[DFT-r2SCAN] ZrFe4Zn (space group #216): nearest-neighbour spacing d(Fe–Fe) = 2.44 Å, nearest-neighbour Zr–Fe distance = 2.86 Å, nearest-neighbour Fe–Zn distance = 2.87 Å
[r²SCAN+rVV10] C10H23NO4 (space group #2): formation enthalpy = -0.37 eV atom⁻¹
[DFT-r2SCAN] Sr4Mg3Zn (space group P4/mmm): formation enthalpy = -0.07 eV atom⁻¹
[r²SCAN shifted to the HSE06 gap+SOC] WMo3Se4S4 (space group P-6m2): n_∞ = 3.55, ε_∞ = 12.6, index of refraction at 589 nm = 4.42, long-wavelength refractive-index anisotropy = 0.777, birefringence at 589 nm = 1.488, direct absorption onset at α = 1 μm⁻¹ = 1.72 eV
[DFT-HSE06] RbTlFe2Cl8 (space group C2/m): largest sphere-integrated Fe moment magnitude = 3.94 μ_B, largest sphere-integrated Cl moment magnitude = 0.14 μ_B
[DFT-r2SCAN] Sc2InSi (space group #38): In-site V_zz = 7.85 ×10²¹ V/m², electric field gradient asymmetry η at the indium nucleus = 0.99, absolute value of the nuclear quadrupole coupling constant of indium = 147 MHz, highest NQR transition frequency for In = 22.4 MHz, Si-site V_zz = -1.56 ×10²¹ V/m², electric field gradient asymmetry η at the silicon nucleus = 0.30
[r²SCAN+U] MgGa2VO6 (space group #1): effective density of states in the valence band at room temperature = 6.8e+20 per cm³, VB1–VB2 splitting in the spin channel of the VBM = 1.31 eV, separation of the valence-band edges of the two spin channels = 1.39 eV
[DFT-r2SCAN] BaNb3S6 (space group P63/mcm): unscreened plasma energy of the conduction electrons = 1.93 eV, minimum unscreened plasma energy over polarizations = 0.32 eV, lowest-energy plasmon = 0.75 eV, photon-energy span of the clear window above the plasmon = 1.10 eV, absorptance averaged over the solar spectrum in the opaque limit = 71 %, visible transmittance T_vis at a film thickness of 10 nm = 46 %